Computed values

Task: estimate the rev-vdW-DF2 result for NH2 on Mo(110) with 1.7 preadsorbed C6H6 per nm² (surface cell area 1.75 nm²).
Answer: shortest N–Mo bond length between adsorbate and surface 2.18 Å and adsorbate N–H bond length 1.02 Å